First-principles data

When Se at the Br position (4-fold site) in Li2CsBr3 (P-4m2) (1 in 24) is calculated with r2SCAN, the energy of substitution is 2.92 eV.